Crystal & System & Theory & Remark & Result \\
\hline
amorphous mixed oxide of indium, gallium and zinc in the atomic proportions 3:1:2 & O atom (bonded to 2 In and 1 Ga; 3.53 Å from the defect) at interstitial H (charge +1; as a hydroxyl; nearest metals Ga at 2.7 Å, In at 2.8 Å, In at 2.8 Å, In at 2.8 Å and Zn at 2.9 Å) & LAK on r2SCAN geometries & such values missed their lab check; a learned potential made the glass; includes a lasting rearrangement of the glass & quadrupole coupling C_Q of ¹⁷O 3.81 MHz \\
amorphous ternary oxide containing indium and zinc in a mole ratio of 1 to 1 & O atom (bonded to 4 In; 2.80 Å from the defect) at interstitial H (charge -1; as H on metal; nearest metals Zn at 1.8 Å, In at 1.9 Å, Zn at 2.0 Å, Zn at 3.0 Å and In at 3.1 Å) & LAK on r2SCAN geometries & such values missed their lab check; a learned potential made the glass; it may ionize in a larger cell; usually not the lowest form at this charge & quadrupole coupling C_Q of ¹⁷O -1.97 MHz \\
low-density a-InGaZnO4 (ρ = 4.75 g/cm³) & O atom (of a hydroxyl; neighbours In at 2.24 Å (which has 6 O), In at 2.25 Å (6 O), In at 2.25 Å (5 O); H at 0.977 Å; 0.98 Å from the defect) at interstitial H (charge +1; as a hydroxyl; nearest metals In at 2.8 Å, In at 2.8 Å, Ga at 2.8 Å, In at 2.9 Å and Ga at 2.9 Å) & r2SCAN & such values missed their lab check; a learned potential made the glass & quadrupole coupling C_Q of ¹⁷O -5.43 MHz; field-gradient asymmetry η 0.37 \\
amorphous ternary oxide containing gallium and zinc in a mole ratio of 1 to 5 & O atom (bonded to 1 Ga and 2 Zn; 3.85 Å from the defect) at interstitial H (charge +1; as a hydroxyl; nearest metals Ga at 2.3 Å, Zn at 2.6 Å, Ga at 2.7 Å, Zn at 2.9 Å and Zn at 3.1 Å) & HSE06 on r2SCAN geometries & such values missed their lab check; a learned potential made the glass & quadrupole coupling C_Q of ¹⁷O 5.67 MHz \\
amorphous mixed oxide of indium, gallium and zinc in the atomic proportions 2:1:1 & O atom (bonded to 1 In, 1 Ga and 1 Zn; 3.32 Å from the defect) at interstitial H (charge -1; as a hydroxyl; nearest metals Ga at 2.4 Å, In at 2.7 Å, In at 2.9 Å, Zn at 2.9 Å and In at 3.1 Å) & LAK on r2SCAN geometries & such values missed their lab check; a learned potential made the glass; the structure isn't a minimum in HSE06; it may ionize in a larger cell; metals trap two of the electrons, and in HSE06 such forms are almost never as stable as charge +1; includes a lasting rearrangement of the glass & quadrupole coupling C_Q of ¹⁷O 5.21 MHz \\
amorphous In-Ga-Zn oxide (In:Ga:Zn = 5:1:6) & O atom (bonded to 2 In and 2 Zn; 2.82 Å from the defect) at interstitial H (charge -1; as H on metal; nearest metals Zn at 1.7 Å, In at 2.0 Å, In at 2.8 Å, In at 3.0 Å and Zn at 3.1 Å) & LAK on r2SCAN geometries & such values missed their lab check; a learned potential made the glass; usually not the lowest form at this charge & quadrupole coupling C_Q of ¹⁷O 2.32 MHz \\
amorphous In-Ga oxide (In:Ga = 1:1) & O atom (bonded to 3 In at 2.04 to 2.18 Å), defect-free, quenched sample 2 & r2SCAN & such values missed their lab check; a learned potential made the glass; the sign means little, as η is near 1 & quadrupole coupling C_Q of ¹⁷O 5.28 MHz; field-gradient asymmetry η 0.95 \\
amorphous mixed oxide of indium, gallium and zinc in the atomic proportions 2:1:2 & O atom (bonded to 1 In and 3 Zn at 1.98 to 2.11 Å), quenched, defect-free, sample ID 4 & LAK on r2SCAN geometries & such values missed their lab check; a learned potential made the glass & quadrupole coupling C_Q of ¹⁷O -3.66 MHz \\
amorphous mixed oxide of indium, gallium and zinc in the atomic proportions 1:1:2 & O atom (bonded to 2 Ga and 2 Zn; to 1 In, 1 Ga and 1 Zn without the defect; 1.94 Å from the defect) at an O vacancy (charge +2; the missing O was bonded to 2 Ga and 1 Zn; nearest metals Zn at 1.9 Å, Ga at 2.2 Å, Zn at 2.5 Å, Zn at 2.6 Å and Ga at 2.9 Å) & LAK on r2SCAN geometries & such values missed their lab check; a learned potential made the glass; includes a lasting rearrangement of the glass & quadrupole coupling C_Q of ¹⁷O 3.69 MHz \\
amorphous mixed oxide of indium, gallium and zinc in the atomic proportions 1:3:2 & O atom (bonded to 1 Ga and 3 Zn at 1.85 to 2.16 Å), quenched, defect-free, sample ID 1 & r2SCAN & such values missed their lab check; a learned potential made the glass & quadrupole coupling C_Q of ¹⁷O -2.41 MHz; field-gradient asymmetry η 0.67 \\
amorphous In-Zn oxide (In:Zn = 1:3) & O atom (bonded to 1 In and 3 Zn at 2.00 to 2.12 Å), defect-free, quenched sample 4 & HSE06 on r2SCAN geometries & such values missed their lab check; a learned potential made the glass; the sign means little, as η is near 1 & quadrupole coupling C_Q of ¹⁷O 1.39 MHz \\
amorphous ternary oxide containing gallium and zinc in a mole ratio of 1 to 1 & O atom (bonded to 2 Ga and 1 Zn; 3.33 Å from the defect) at an O vacancy holding one H (charge +1; as H on metal; the missing O was bonded to 1 Ga and 3 Zn; nearest metals Zn at 1.7 Å, Zn at 1.8 Å, Zn at 2.6 Å, Ga at 3.2 Å and Ga at 3.2 Å) & LAK on r2SCAN geometries & such values missed their lab check; a learned potential made the glass; includes a lasting rearrangement of the glass & quadrupole coupling C_Q of ¹⁷O 6.22 MHz \\